When *SiH2OH → *SiHOH + *H on Mo5Si3(110) (Si-terminated) is calculated with harmonic transition-state theory on RPBE//rev-vdW-DF2, the log10 k_fwd (s⁻¹) at 200 °C is 7.4, the log10 k_fwd (s⁻¹) at 300 °C is 8.4, the log10 k_fwd (s⁻¹) at 400 °C is 9.1 and the 300 °C reverse rate constant per site at unit coverages, log10(k/s⁻¹) is 7.8.
We ran LAK + Boltzmann transport with a constant mean free path on cubic perovskite NbBaO3 (Pm-3m) (at the r2SCAN equilibrium geometry) (remark: not checked against measurements) and found that its transverse orbital magnetoresistance ratio averaged over three axes for field times mean free path of 100 T nm is 0.43 %, its transverse orbital magnetoresistance ratio averaged over three axes for field times mean free path of 1000 T nm is 13 %, its longitudinal orbital magnetoresistance Δρ/ρ at Bℓ = 100 T nm, averaged over three axes is 0.17 % and its longitudinal orbital magnetoresistance Δρ/ρ at Bℓ = 1000 T nm, averaged over three axes is 2.3 %.
When an O atom (bonded to 3 In and 1 Zn; 3.39 Å from the defect) at interstitial H (charge -1; as a hydroxyl; nearest metals In at 2.6 Å, In at 2.6 Å, Zn at 2.7 Å, In at 2.7 Å and In at 2.9 Å) in amorphous In-Zn oxide (In:Zn = 1:1) is calculated with r²SCAN (remark: such values missed their lab check; a learned potential made the glass; it may ionize in a larger cell; metals trap two of the electrons, and in HSE06 such forms are almost never as stable as charge +1), the C_Q(¹⁷O) is 2.17 MHz and the electric field gradient asymmetry parameter is 0.32.
We ran r2SCAN+rVV10 on a 6-atom Pt cluster on Ru(0001), with a quarter layer of O in hcp hollows (2×2) (lowest form found, unreacted with the surface) (remark: this method missed its lab check; a larger cell may hold a lower, longer shape; rests on an intact structure that is metastable against reacting with the surface; the program warned about an electronic state; the slab's magnetism may be an artefact) and found that its cluster binding energy per atom vs. separated adatoms on the surface (positive = bound) is 0.43 eV, its dissociation energy for loss of one atom as an isolated adatom is 0.59 eV, its per-atom energy with the bulk metal as zero is 0.78 eV, its E_b/n relative to isolated gas-phase atoms (positive = bound) is 5.33 eV, its binding energy relative to separate adsorbed clusters of 4 and 2 atoms (positive if bound) is 0.87 eV and its binding energy relative to separate adsorbed clusters of 3 and 3 atoms (positive if bound) is 0.65 eV.
We ran r2SCAN+rVV10 on HfCl4 adsorbed on a full inhibitor layer of butyl(dimethylamino)dimethylsilane (bound by SiMe2(nBu)(NMe2) → SiC8H20N* + ½ H2; 1.3 per nm²), less one molecule per cell, on Cu (111), bare (1.48 nm² periodic slab model) and found that its minimum interatomic distance between Cl of the adsorbed molecule and Cu of the substrate surface is 2.46 Å, its minimum interatomic distance between Hf of the adsorbed molecule and Cu of the substrate surface is 2.60 Å, its vertical distance of the precursor's Hf above the undisturbed layer's highest heavy atom is -2.3 Å and its total Bader charge of the adsorbed molecule is -0.31 e.
When (cyclopentadienyl)tris(dimethylamido)hafnium adsorbed on a full inhibitor layer of ethanethiol (bound by EtSH → C2H5S* + ½ H2; 6.1 per nm²) on bare W(110) (1.48 nm² cell, gas at 10 Pa) is calculated with transition-state theory on optB88-vdW//r2SCAN+rVV10 (remark: not checked against measurements; with estimated vibrations), the log10(θ) at adsorption-desorption equilibrium for the intact molecule, 250 °C, reactions ignored is -10.5.
We ran r²SCAN on a W interstitial (W_i) in wurtzite gallium nitride (P6_3mc) (spin state with total moment 1 μB for defect charge +1 and 0 μB for defect charge 0) (remark: the same atoms are lower as another defect; such values missed their lab check) and found that its relaxation energy in charge state +1, from the equilibrium geometry of charge state 0 is 0.52 eV, its Huang–Rhys factor for lattice relaxation after the charge-state change 0 → +1, evaluated in charge state +1 is 18, its effective phonon energy at charge +1, +1/0 configuration coordinate is 23 meV, its relaxation energy in charge state 0, from the equilibrium geometry of charge state +1 is 0.53 eV, its Huang–Rhys factor for lattice relaxation after the charge-state change +1 → 0, evaluated in charge state 0 is 18 and its effective phonon energy at charge 0, +1/0 configuration coordinate is 23 meV.
When a Ga atom (bonded to 4 O; 3.11 Å from the defect) at interstitial H (charge -1; as H on metal; nearest metals Ga at 1.6 Å, Ga at 2.6 Å, Ga at 3.1 Å, Ga at 3.2 Å and Ga at 3.3 Å) in amorphous In-Ga oxide (In:Ga = 1:5) is calculated with LAK on r2SCAN geometries (remark: such values missed their lab check; a learned potential made the glass; usually not the lowest form at this charge), the ⁷¹Ga quadrupolar coupling constant C_Q is -10.1 MHz.
We ran r2SCAN+rVV10 on the reaction O-H* + AlMe2(OiPr) → O-AlMe(OiPr)* + CH4 (first ligand exchange) on OH-terminated amorphous InGaZnO4 (6.9 OH nm⁻²) (computational cell spanning 1.16 nm^2) (remark: one patch of a glass that a learned potential made) and found that its vibrational zero-point energy of the separated products relative to the separated reactants is 0.01 eV.
When SiH3Cl* dissociation into SiH2Cl* and H* on the Si-terminated (112) surface of tetragonal MoSi2 with 14.5 preadsorbed F atoms per nm² (periodic surface cell of 1.24 square nanometres) is calculated with r2SCAN+rVV10//rev-vdW-DF2 (remark: not checked against measurements; the surface itself rearranges; the layer rearranges into a higher form than its reference, and a lower one may exist; the layer has a lower arrangement that the search missed; may include a further rebuilding of the surface), the ΔE_r (each adsorbed species calculated separately) is -0.13 eV.
We ran DD-r2SCAN on Re substituting for Si (ReSi) in β-silicon nitride (P6_3/m) (spin state with total moment 1 μB for defect charge +2 and 2 μB for defect charge +1) (remark: such values missed their lab check) and found that its relaxation energy in charge state +2, from the equilibrium geometry of charge state +1 is 0.80 eV, its Huang–Rhys factor for lattice relaxation after the charge-state change +1 → +2, evaluated in charge state +2 is 18, its effective phonon energy at charge +2, +2/+1 configuration coordinate is 37 meV, its relaxation energy in charge state +1, from the equilibrium geometry of charge state +2 is 0.82 eV, its Huang–Rhys factor for lattice relaxation after the charge-state change +2 → +1, evaluated in charge state +1 is 18 and its effective phonon energy at charge +1, +2/+1 configuration coordinate is 38 meV.
When the band of the umbrella of SiH3 bonded to Ge (mixed with the umbrella of SiH3 bonded to Si; one mode per cell) at the reacting site after the step Si2H6(g) → SiH3* + SiH3* (at neighbouring atoms of two dimers in one row (bare Si and bare Ge)) on otherwise H-covered Si(001)-2×1 (2.4 nm² cell) is calculated with rev-vdW-DF2 (remark: not checked against measurements; the product may have lower forms), the per-cell infrared absorption intensity for light polarized normal to the surface is 21 km/mol.
When a 2-atom Cu cluster on α-cristobalite SiO2(101) with 4.9 F per nm² (unreacted with the surface) is calculated with HSE06+D3(BJ)//r2SCAN+rVV10 (remark: the same calculation in r2SCAN+rVV10 missed its lab check), the energy of the heaped or upright form less the flat-lying form is -0.04 eV.
We ran r²SCAN on an In atom (with a share of the trapped electrons; neighbours O at 2.07, 2.17, 2.21 and 2.23 Å; nearest metal Zn at 3.04 Å; 1.83 Å from the defect) at an O vacancy holding one H (charge -1; as H on metal; the missing O was bonded to 1 Ga and 2 Zn; nearest metals In at 1.6 Å, In at 1.8 Å, Zn at 1.9 Å, Zn at 3.5 Å and In at 3.6 Å) in amorphous InGaZnO_x (In/Ga/Zn molar ratio 5/1/3) (remark: a learned potential made the glass; it may ionize in a larger cell; metals trap two of the electrons, and in HSE06 such forms are almost never as stable as charge +1) and found that its additional s electron count in the atom's sphere compared with its defect-free value is 0.05.
When boron-doped wurtzite Ga0.75Sc0.25N (12.5% of cation sites) (σ = 0, single SQS configuration, Ga30Sc12B6N48) is calculated with PBEsol (remark: not checked against measurements), the a-axis lattice parameter is 3.232 Å and the c-axis lattice parameter is 5.018 Å.
We ran r2SCAN on r2SCAN+rVV10 geometries on a C atom (bonded to 3 H and In, and to Mo of the surface) of intact adsorbed InMe3 on bare Mo(110) (coverage 0.89 per nm²) (remark: partly dissociated, with a bond stretched by over 18%; at best metastable, as a reacted form is lower) and found that its ground-state Bader charge of C is -0.49 e, its Bader charge of C with the core hole (hole charge included) is -1.25 e and its Bader electron gain ΔN of the adsorbate in response to core ionization (overestimates the transferred charge) is 0.64.
When Ge-Si bond oxidation in an aqueous medium with H2O2 as the oxidizing agent (SiGe represented by a GeHF2-SiH3 cluster) (microsolvated by 3 additional H2O, c(etchant) = 1 mol/L, oxidation in multiple steps) is calculated with r2SCAN-D4/SMD//B3LYP-D4 (remark: this method missed its lab check), the relative Gibbs energy of the pre-reactive complex (25 °C, separated reactants as zero) is 17.3 kJ/mol, the Gibbs energy at 25 °C of intermediate 1 (bond not yet cleaved) with respect to the infinitely separated reactants is 38.2 kJ/mol, the Gibbs energy of the second reaction intermediate referenced to the infinitely separated reactants (after bond scission, with no group in its place, 25 °C) is 27.6 kJ/mol, the Gibbs energy of the third transition state relative to the separated reactants (Ge-O forms, O-O breaks and H transfer, 25 °C) is 41.4 kJ/mol and the ΔG(separated reactants → product complex) at 25 °C is -435.6 kJ/mol.
We ran r2SCAN-D4//PBE0-D3(BJ) on the gas-phase reaction PH2(CF3) → PH2 + CF3 and found that its reaction enthalpy for bond cleavage at 298 K is 277.9 kJ/mol.
When coherently strained V on Ni(100) is calculated with r2SCAN+rVV10 (remark: this method missed its lab check on wetting), the per-atom energy of deposited monolayer 1 relative to the unstrained bulk metal (negative if the film wets the substrate) is 0.11 eV, the layer 2 addition energy per atom, relative to the equilibrium bulk metal is -0.22 eV, the Δγ = (E_ML/sub − E_sub − N E_bulk)/A is 0.30 J/m² and the binding energy per atom of the first monolayer relative to free atoms (positive = bound) is 4.80 eV.
We ran PBE0-D3(BJ)//ωB97X-D3(BJ) on the breakup of a free Hf(NCO) molecule into atomic hafnium and NCO⁻ on electron capture (remark: not checked against measurements; an atom's spin-orbit lowering may be too small) and found that its thermochemical threshold E_th(0 K) is 1.83 eV.
When As substituting for O (AsO) in ζ-niobium(V) oxide (8f Wyckoff site, 2 Nb neighbours, mean distance 1.94 Å) is calculated with r2SCAN with HSE06 band edges (remark: a lower state may be missing; such peaks were too low in GaN; this method missed its lab check on levels), the PL band maximum ħω_max for radiative capture of a VBM hole in charge state -1 is 2.23 eV.
We ran RPBE ΔSCF on r2SCAN+rVV10 geometries on a surface Ir atom (bonded to 9 Ir, and to S of the adsorbate; 1.1 Å below the adsorbate-free surface's top heavy atom) beside intact adsorbed BuSH on Ir(111) surface with a 1/4 ML (2×2) oxygen overlayer in fcc hollow sites (surface concentration Γ = 0.98 nm⁻²) (remark: its lab check passed, but had no case like this) and found that its E_B(Ir 4f7/2) (E_F = 0, calibrated to one experimental line) is 60.49 eV and its ΔE_B(Ir 4f7/2) relative to the substrate line is -0.31 eV.
We ran ωB97X-D3(BJ) on the gas-phase oxidative addition Ir(C2H4)Cp + Si2H6 → Ir(C2H4)(SiH3)2Cp and found that its ΔS of reaction at 1 bar and 298 K is -180.4 J/(mol K) and its zero-point vibrational energy contribution to the heat of reaction is 16.3 kJ/mol.
We ran one-shot HSE06 on r2SCAN+rVV10 orbitals and geometries on a freestanding (-111)-oriented monoclinic ZrO2 (P21/c) thin film with a thickness of 3 cation layers (H2O adsorbed on both faces, 4 per 44 Å² on each) (remark: not checked against measurements) and found that its excess energy over the bulk monoclinic (P21/c) polymorph and free H2O molecules at 0 K is -128.5 meV per cation.
We ran r2SCAN+rVV10 on isopropoxodimethylaluminium adsorbed on a full inhibitor layer of (dimethylamino)trimethylsilane (bound by SiMe3(NMe2) + H* → SiC3H9* + C2H7N; 2.7 per nm²) on amorphous Al2O3 surface with an OH density of 7.2 nm⁻² (1.11 nm² periodic slab model) (remark: one patch of a glass that a learned potential made; the slab has a lower form) and found that its minimum interatomic distance between O of the adsorbed molecule and H of the substrate surface is 1.54 Å, its minimum interatomic distance between Al of the adsorbed molecule and O of the substrate surface is 1.92 Å, its vertical distance of the precursor's Al above the undisturbed layer's highest heavy atom is -1.1 Å and its total Bader charge of the adsorbed molecule is 0.07 e.
When ion-pair production in the gas phase (e + GaI3 → GaI2⁺ + I⁻ + e) is calculated with B2GP-PLYP-D3(BJ)//ωB97X-D3(BJ) (remark: not checked against measurements), the thermochemical threshold E_th(0 K) is 7.21 eV.
We ran B2GP-PLYP-D3(BJ)//ωB97X-D3(BJ) on the gas-phase dissociation TaOF3 → TaOF2 + F (remark: not checked against measurements) and found that its bond strength (BDE, 0 K) is 6.54 eV.
When gaseous HfBr2 is calculated with PBE0-D3(BJ), the energy of the triplet above the singlet is 22.5 kJ/mol.
When a H interstitial (H_i) in carbon (C) (Fd-3m) (zero net charge, N↑ − N↓ = 1) is calculated with PBEsol (partly with r2SCAN force constants) + T-matrix and Boltzmann transport (remark: the same calculation in r2SCAN missed its lab check; leaves out scattering by the defect's spin or reorientation; from a small supercell, whose images affect the defect strongly), the defect concentration for a 10% reduction in lattice thermal conductivity at 300 K is 6.2e+18 cm^-3 and the defect concentration for a 50% reduction in lattice thermal conductivity at 300 K is 1.1e+20 cm^-3.
We ran HISS on Pb substituting for Hf (PbHf) in m-hafnia (spin state with total moment 1 μB for defect charge -1 and 0 μB for defect charge -2) (remark: one charge is never the lowest (negative U); the host also self-traps holes; such values missed their lab check) and found that its spectral width of the emission at T = 0 K (h⁺ capture, initial q = -2) is 0.58 eV.
We ran LDA on GaN (wurtzite), Sr content 12.5% and Hf content 12.5% of cation sites (zero stress, one Ga36Sr6Hf6N48 special quasirandom structure (SQS), single-domain) (remark: not checked against measurements) and found that its elastic constant C11 is 254 GPa, its elastic constant C12 is 125 GPa, its elastic constant C13 is 109 GPa, its elastic constant C33 is 261 GPa and its elastic constant C44 is 65 GPa.
When baddeleyite-type (P21/c) ZrO2 with Y substituting 6.25% of the cations, dopant-compensating vacancies on 1.56% of the O sites and additional uncompensated vacancies on 1.56% of the O sites (σ = 0, single SQS configuration, Zr30Y2O62) is calculated with r2SCAN+rVV10, the Born effective charge Z* of Y (average) is 3.96 e, the Born effective charge Z* of Zr (average) is 5.21 e and the Born effective charge Z* of O (average) is -2.65 e.